DFT results

r2SCAN run on hafnium niobium mercury boride Hf₂NbHgB₄ (space group P6̄m2), elements: Hf and Nb finished: energy of the cheapest swap of Hf and Nb = -0.17 eV